Simulation summary

formula  symmetry  system  theory  remark  result
Al2SiSe  I-42d  -  DFT (PBEsol)  -  CBM effective mass 0.35 m_0
Au11PtSr  P-1, no. 2  -  DFT (PBEsol)  -  average DOS within approximately ±0.4 eV of the Fermi level 0.296 states/eV per atom
CGa6Ta10  P-31m, no. 162  Ga-site Si, site fraction 1/12  DFT (r2SCAN)  -  average DOS within approximately ±0.4 eV of the Fermi level 0.399 states/eV per atom
MnNi3Se4  P-43m  -  MACE-MPA-0 (machine-learned potential)  -  bulk modulus 44 GPa
cubic perovskite BaFeO3  -  Ba-site Lu, site fraction 1/8  DFT (PBEsol)  -  ΔE_sub -1.73 eV
ordered Cd0.25Hg0.75Te  Amm2, no. 38  -  MS-PBEl  -  mean atomic volume 37.4 Å^3/atom
CuGe2Mg2Ni  -  (010)-oriented film, ~12 Å thick ({001} of the parent tetragonal lattice), outermost Mg replaced by Cd  hybrid DFT (HSE06)  -  work function 4.25 eV
Mg3S2Se (100)  Immm, no. 71  9.3-Å-thick slab  MACE-MPA-0 (machine-learned potential)  -  surface energy γ 0.74 J m⁻²
Ca2SnSe4  Pbam  -  DFT (PBEsol)  -  Hill shear modulus 25.13 GPa; E_VRH 64.53 GPa; isotropic Poisson ratio (VRH) 0.284; longitudinal sound velocity vl (polycrystalline) 4.167 km s⁻¹; shear sound speed (polycrystalline) 2.289 km s⁻¹; Debye temperature ΘD from the average sound velocity 258.2 K
As6Co6Mn2Ti  R-3, no. 148  -  DFT (r2SCAN)  -  ρ_calc 7.207 g/cm^3; ⟨dNN⟩ 2.347 Å; cell length a 6.603 Å; lattice parameter c 17.59 Å; Ti–neighbour distance averaged over the 6 closest atoms 2.627 Å; Mn–neighbour distance averaged over the 6 closest atoms 2.692 Å
PbS2 (lead(IV) sulfide)  Pnnm, no. 58  -  hybrid DFT (HSE06)  -  calculated lowest direct bandgap 1.612 eV
Ir3Rh5  P4/mmm  (110) surface, 5.7 Å film  MACE-MPA-0 (machine-learned potential)  -  surface energy γ 2.54 J m⁻²
ordered InP0.5As0.5  I2_12_12_1, no. 24  In-site Pb (site 2 of 3), site fraction 1/16  DFT (r2SCAN)  -  cell length a 6.039 Å; b 6.043 Å; lattice parameter c 24.10 Å; average distance from the dopant site to its 4 nearest neighbors 2.745 Å; change in average atomic volume 1.514 %
GeSi5  R32  (0001) surface, 12.7 Å film, hydrogen-capped  hybrid DFT (HSE06)  -  slab thickness between the outermost non-H nuclei 10.34 Å; smallest separation between two non-hydrogen atoms 2.340 Å
Cu2Ir3Rh2  Imm2, no. 44  -  PET-OMAD-S (machine-learned potential)  -  bulk modulus 278 GPa
Au2Cu3InSn6  P-3m1  (10-10) surface, 3.7 Å film  DFT (r2SCAN)  -  surface energy γ 0.54 J m⁻²
Mo6W (101)  I4/mmm, no. 139  9.3-Å-thick slab  PET-MAD-S 1.6 (machine-learned potential)  -  surface energy γ 3.51 J m⁻²
ZrV3C4  R-3m  (11-20) surface, 6.0 Å film  r2SCAN+SOC  -  average DOS within approximately ±0.2 eV of the Fermi level 0.508 states/eV per atom
Al4MoNi2Ti  Pmm2, no. 25  Mo-site Nb, site fraction 1/4  DFT (r2SCAN)  -  average DOS within approximately ±0.4 eV of the Fermi level 0.648 states/eV per atom
half-Heusler AsIrZr (110)  -  12.9-Å-thick slab  HSE12s  -  calculated lowest direct bandgap 0.312 eV
InN (indium nitride)  -  In-site Re, site fraction 1/24  DFT (r2SCAN)  doubtful: the moment doesn't fit the electron count, so bands are partly filled on this k-mesh  net spin magnetisation per cell 2.249 Bohr magnetons; largest atomic spin magnetic moment 0.897 Bohr magnetons
Mg3BN3 (magnesium boron nitride)  P4/mmm, no. 123  B-site Sb, site fraction 1/8  rSCAN  doubtful: the moment doesn't fit the electron count, so bands are partly filled on this k-mesh  net spin magnetisation per cell 0.942 Bohr magnetons; largest atomic spin magnetic moment 0.163 Bohr magnetons
CdCo2F6 (10-10)  P-31m, no. 162  17.9-Å-thick slab  hybrid DFT (HSE06)  -  magnetization M 0.67 μ_B/atom
BCo2Ni  C2, no. 5  Ni-site Pd, site fraction 1/8  DFT (r2SCAN)  -  average DOS within approximately ±0.4 eV of the Fermi level 0.695 states/eV per atom; spin polarization near the Fermi level -49.95 %; net spin magnetisation per cell 26.73 Bohr magnetons; largest atomic spin magnetic moment 1.878 Bohr magnetons